Computed values

With PBEsol+U, we obtain for ReO3-type titanous fluoride a DOS within ~0.2 eV of E_F of 0.544 states/eV per atom, an avg. Fermi velocity v_F of 2.632 10⁵ m/s, a spin polarization near E_F of 99.08 % and a largest on-site spin moment of 0.938 μB. With PET-OMat-S (machine-learned potential), we obtain for hcp elemental iron (space group P63/mmc) (+0.75% [0001]/[1-100] shear strain) (remark: without LO-TO splitting) a maximum zone-center phonon frequency (no LO-TO splitting) of 294 cm-1. With GW (G0W0@HSE06), we obtain for BaMg2P2O8 (space group R-3) a calculated minimum direct energy gap of 8.823 eV. Calculations on Li4SrSb2 (space group R-3m) (+3% [1-100]/[0001] shear strain) with HSE06 yield a lowest Γ-point phonon frequency excluding acoustic modes (imaginary reported as negative) of 65.26 cm-1. Calculations on VMnGa (space group I4mm) (+1.5% uniaxial strain along [001]) with PBEsol yield a lowest Γ-point phonon frequency excluding acoustic modes (imaginary reported as negative) of 184.9 cm-1. With r²SCAN+SOC, we obtain for LaPdGa2Al4 (space group P4/mmm) a ΔE_f of -0.67 eV per atom. With rev-vdW-DF2, we obtain for CaAl2Te4 (space group I422) a ΔE_f of -0.83 eV per atom. With HSE06, we obtain for Na3AgCl3Br (space group Pm-3m) (remark: doubtful: it includes the strain energy of another functional's geometry) a Na4Cl3Br–Ag4Cl3Br mixing energy (Pm-3m endmembers as reference) of 8.139 meV per atom.